DFT results

* Sr2GeSe4 (Pnma): r2SCAN meta-GGA net magnetization 0.0 μB per atom
* Pt6Si5 (P21/m): r2SCAN meta-GGA density ρ 12.94 g cm⁻³, ΔE vs. competing phases -2 meV per atom, cohesive energy of the solid 5.93 eV per atom, N(E$_F$) 0.12 per eV per atom [observed: density 13.373 g/cm³ (X-ray)]